Calculated properties

| Compound | Symmetry | Theory | Remark | Calculated bandgap energy [eV] | observed |
|---|---|---|---|---|---|
| C3H2F3N3S | P2_1/c, monoclinic | hybrid DFT (HSE06) | - | 4.25 | - |
| La2Si2O7 | P21/c | hybrid DFT (HSE06) | - | 6.29 | - |
| La4Au3O4Cl | Amm2, orthorhombic | DFT (r2SCAN) | - | 1.41 | - |
| Bi2ZnS4 | C2/m, monoclinic | hybrid DFT (HSE06) | - | 2.04 | - |
| FrBa2Ni2F9 | R3m, rhombohedral | hybrid DFT (HSE06) | - | 6.29 | - |
| Bi2BrF5 | Immm, orthorhombic | DFT (r2SCAN) | - | 3.92 | - |
| Mg6Bi2PN | Fm-3m | hybrid DFT (HSE06) | - | 0.97 | - |
| C12N2F10 | C2/c, monoclinic | hybrid DFT (HSE06) | - | 2.83 | - |
| Ba2MnGaS5 | Cmc2_1, orthorhombic | hybrid DFT (HSE06) | - | 0.78 | - |
| CsAsTeO6 | P312 | hybrid DFT (HSE06) | - | 4.79 | - |
| TiTc4Al | Cmmm, orthorhombic | DFT (r2SCAN) | - | 0.00 | - |
| TlCuPaS4 | P2_1/m, monoclinic | DFT (r2SCAN) | - | 0.00 | - |
| Li5CrF8 | Cmmm, orthorhombic | r2SCAN+U | - | 4.27 | - |
| ordered PtGe0.5Si0.5 | Pmc2_1, orthorhombic | hybrid DFT (HSE06) | - | 0.00 | - |
| ferroelectric orthorhombic zirconium dioxide | - | hybrid DFT (HSE06) | - | 5.50 | ZrO2 (phase not stated): band gap = 5.7 eV (approximate) |
| Sr4Mn3Ge3O15 | P63/m | hybrid DFT (HSE06) | - | 0.00 | - |
| Ca2TeO5 | C2/c | DFT (r2SCAN) | - | 3.38 | - |
| TlPdF6 | P-1, triclinic | hybrid DFT (HSE06) | - | 2.31 | - |
| Eu2RhPdGa4 | Amm2, orthorhombic | DFT (r2SCAN) | - | 0.00 | - |
| CrO3 (chromium trioxide) | Pmc2_1, orthorhombic | hybrid DFT (HSE06) | - | 2.97 | CrO3 (Ama2): band gap = 2.0 eV |
| orthorhombic barium iodide | - | hybrid DFT (HSE06) | - | 4.19 | - |
| BaErCuS3 | Cmcm | hybrid DFT (HSE06) | 4f levels left out | 2.08 | - |
| RaLa3Ni2O8 | Amm2 | hybrid DFT (HSE06) | - | 1.36 | - |
| Fe2TaIn | Fm-3m, cubic | DFT (r2SCAN) | - | 0.00 | - |